CCSD(T)//PBE0-D3(BJ) predicts that the gas-phase reaction W(CO)5(PEt3) → W(CO)5 + PEt3 has a bond dissociation enthalpy at 298 K of 232.6 kJ/mol.

r2SCAN+rVV10//rev-vdW-DF2 predicts that conversion of the ring species cyclo[C(CCH₂)CHCH(O)CHCH]* to cyclo[C(CCH)CHCH(O)CHCH]* with release of H* onto Ru(10-11) (remark: not checked against measurements) has a reaction energy (each species adsorbed separately) of -0.47 eV.

r2SCAN+rVV10 predicts that a 3-atom Cu cluster on Ag(111) (unreacted with the surface) (remark: this method missed its lab check) has an energy of the heaped or upright form less the flat-lying form of 0.84 eV.

optB88-vdW//rev-vdW-DF2 predicts that RhCp(CO)2 adsorbed on Al/Rh-terminated RhAl(110) (remark: the same calculation in rev-vdW-DF2 missed its lab check) has an adsorption energy (negative if bound) of -2.59 eV and a formation energy (against Rh(s), CH4(g), H2O(g) and H2(g)) of 7.39 eV.